With r2SCAN+U, we obtain for pseudobrookite-type CoTi2O5 an enthalpy of formation of -2.81 eV per atom.

With r2SCAN and r2SCAN+rVV10, we obtain for GeSbF5 in P1 (remark: signs depend on the cell's orientation) a linear electrooptic coefficient r42 (ionic term) of -6.10 pm/V, a linear electrooptic coefficient r51 (ionic term) of -5.38 pm/V, a linear electrooptic coefficient r33 (ionic term) of -4.99 pm/V, a linear electrooptic coefficient r12 (ionic term) of -3.45 pm/V, a linear electrooptic coefficient r31 (ionic term) of -2.65 pm/V and a linear electrooptic coefficient r62 (ionic term) of 2.25 pm/V.

Calculations on Y2Be2GeO7 in No. 113 with DFT-r2SCAN (remark: signs depend on the cell's orientation) yield a d14 of 3.0 pC/N and a d36 of 1.9 pC/N.

With r2SCAN and r2SCAN+rVV10, we obtain for BaSr2Te3 in No. 71 a highest polar LO phonon frequency of 160 cm-1.